Computed values

HSE06 ΔSCF on r2SCAN geometries run on amorphous In-Ga-Zn oxide (In:Ga:Zn = 1:1:2), In atom (with a share of the trapped electrons; neighbours O at 2.07, 2.10 and 2.30 Å; nearest metal In at 2.78 Å; 3.05 Å from the defect) at an O vacancy holding one H (charge -1; as H on metal; the missing O was bonded to 3 In and 1 Zn; nearest metals Zn at 1.9 Å, In at 2.2 Å, In at 2.6 Å, In at 3.1 Å and Zn at 3.7 Å) (remark: not checked against measurements; a learned potential made the glass; metals trap two of the electrons, and in HSE06 such forms are almost never as stable as charge +1; includes a lasting rearrangement of the glass; without the cell's charged background, about 0.2 eV higher per unit of positive charge) finished: In 3d core-level shift (CLS) from the mean In binding energy in the pristine film = -0.04 eV
HSE06 ΔSCF on r2SCAN geometries run on amorphous oxide with a metal composition of In:Ga:Zn = 3:2:1, In atom (with a share of the trapped electrons; neighbours O at 2.13, 2.23, 2.26 and 2.34 Å; nearest metal In at 2.85 Å; 2.78 Å from the defect) at interstitial H (charge -1; as a hydroxyl; nearest metals Zn at 2.6 Å, Ga at 2.6 Å, In at 2.8 Å, Ga at 2.9 Å and Zn at 3.3 Å) (remark: not checked against measurements; a learned potential made the glass; metals trap two of the electrons, and in HSE06 such forms are almost never as stable as charge +1; includes a lasting rearrangement of the glass; without the cell's charged background, about 0.2 eV higher per unit of positive charge) finished: In 3d core-level shift (CLS) from the mean In binding energy in the pristine film = -0.47 eV
LAK ΔSCF on r2SCAN geometries run on amorphous In-Ga-Zn oxide (In:Ga:Zn = 3:1:1), In atom (with a share of the trapped electrons; neighbours O at 2.14, 2.17, 2.20 and 2.34 Å; nearest metal Ga at 2.73 Å; 1.45 Å from the defect) at an O vacancy (charge 0; the missing O was bonded to 2 In, 1 Ga and 1 Zn; nearest metals In at 1.4 Å, Ga at 1.7 Å, Zn at 2.5 Å, In at 2.5 Å and In at 3.7 Å) (remark: not checked against measurements; a learned potential made the glass) finished: In 3d core-level shift (CLS) from the mean In binding energy in the pristine film = -0.22 eV
HSE06 ΔSCF on r2SCAN geometries run on amorphous oxide with a metal composition of In:Ga:Zn = 2:1:1, In atom (neighbours O at 2.09, 2.10, 2.12, 2.15, 2.25 and 2.53 Å; nearest metal Ga at 3.08 Å), defect-free, quenched sample 2 (remark: not checked against measurements; a learned potential made the glass) finished: In 3d core-level shift (CLS) from the mean In binding energy in the pristine film = 0.04 eV